First-principles data

C₁₀H₉O₃N₂Cl·H₂O in P1 was studied in r²SCAN+rVV10 shifted to the HSE06 gap, where its optical absorption edge at 1 μm⁻¹ (direct transitions only) equals 3.78 eV, its theoretical absorption threshold measured from the band-gap energy equals 0.00 eV, its optical absorption edge at 10 μm⁻¹ (direct transitions only) equals 3.84 eV, its absorption coefficient at 589 nm from direct transitions equals 0.00 per μm and its limiting efficiency of a 0.5-micrometre-thick solar cell based on the direct absorption spectrum equals 0.3 %.

BiO₃Y in R3̄ was studied in r²SCAN shifted to the HSE06 gap, where its optical absorption edge at 1 μm⁻¹ (direct transitions only) equals 3.94 eV, its theoretical absorption threshold measured from the band-gap energy equals 0.09 eV, its optical absorption edge at 10 μm⁻¹ (direct transitions only) equals 4.72 eV, its absorption coefficient at 589 nm from direct transitions equals 0.00 per μm and its limiting efficiency of a 0.5-micrometre-thick solar cell based on the direct absorption spectrum equals 0.1 %.